Simulation summary

crystal	space group	functional	volume per atom [Å³/atom]
rhombohedral Ti2Si3C5	R3m	DFT-PBE	12